formula, case, theory, remark, result
amorphous InGaZnO4 of low density (5.24 g/cm³), "Zn atom (bonded to 4 O and 1 H; to 4 O without the defect; 1.84 Å from the defect) at an O vacancy holding one H (charge -1; as H on metal; the missing O was bonded to 1 In, 1 Ga and 1 Zn; nearest metals In at 1.5 Å, Ga at 1.7 Å, Zn at 1.9 Å, Zn at 3.4 Å and Zn at 3.4 Å)", LAK on r2SCAN geometries, "such values missed their lab check; a learned potential made the glass; metals trap two of the electrons, and in HSE06 such forms are almost never as stable as charge +1; the sign means little, as η is near 1", nuclear quadrupole coupling constant C_Q of ⁶⁷Zn -25.7 MHz
non-crystalline In–Ga–Zn oxide with [In]:[Ga]:[Zn] = 1:1:2, "Zn atom (neighbours O at 2.04, 2.05, 2.17, 2.27 and 2.39 Å; H at 1.82 Å; nearest metal In at 3.10 Å; 1.82 Å from the defect) at interstitial H (charge -1; as H on metal; nearest metals Zn at 1.8 Å, In at 1.9 Å, Zn at 2.9 Å, Ga at 3.0 Å and Zn at 3.2 Å)", HSE06 on r2SCAN geometries, "such values missed their lab check; a learned potential made the glass; usually not the lowest form at this charge; the sign means little, as η is near 1", nuclear quadrupole coupling constant C_Q of ⁶⁷Zn -11.7 MHz; η_Q 0.92
non-crystalline Ga-Zn oxide of metal composition Ga:Zn = 1:5, "Zn atom (bonded to 4 O; 3.53 Å from the defect) at an O vacancy holding two H (charge 0; as two H on metals; the missing O was bonded to 2 Ga and 1 Zn; nearest metals Ga at 1.7 Å, Zn at 1.9 Å, Ga at 2.9 Å, Zn at 3.4 Å and Zn at 3.6 Å)", LAK on r2SCAN geometries, such values missed their lab check; a learned potential made the glass; includes a lasting rearrangement of the glass, nuclear quadrupole coupling constant C_Q of ⁶⁷Zn -29.4 MHz
amorphous In-Zn oxide (In:Zn = 1:3), "Zn atom (bonded to 4 O and 1 H; to 5 O without the defect; 1.82 Å from the defect) at an O vacancy holding one H (charge +1; as H on metal; the missing O was bonded to 2 In and 2 Zn; nearest metals Zn at 1.8 Å, Zn at 2.3 Å, In at 2.5 Å, In at 2.6 Å and Zn at 2.8 Å)", DFT (r2SCAN), such values missed their lab check; a learned potential made the glass, nuclear quadrupole coupling constant C_Q of ⁶⁷Zn 13.9 MHz; η_Q 0.51
non-crystalline Ga-Zn oxide of metal composition Ga:Zn = 1:2, "Zn atom (bonded to 4 O; 3.85 Å from the defect) at interstitial H (charge -1; as a hydroxyl; nearest metals Zn at 2.4 Å, Ga at 2.4 Å, Zn at 2.4 Å, Zn at 2.7 Å and Zn at 2.7 Å)", DFT (r2SCAN), "such values missed their lab check; a learned potential made the glass; metals trap two of the electrons, and in HSE06 such forms are almost never as stable as charge +1", nuclear quadrupole coupling constant C_Q of ⁶⁷Zn 32.9 MHz; η_Q 0.15